Simulation summary

Crystal & Case & Theory & Shortest Zn-Zn bond length in the cluster [Å] & Distance to the nearest surface Se atom [Å] & Cluster charge by Bader (QTAIM) partitioning [e] & m$_{s}$ of the cluster (Hirshfeld, net) [μB] & Adhesion energy from a single-point free-cluster reference at the supported geometry (positive if bound) [eV] \\
\hline
a 5-atom Zn cluster on monolayer WSe2 & lowest heaped or upright form & r²SCAN+rVV10 & 2.55 & 3.14 & 0.20 & 0.0 & 0.80 \\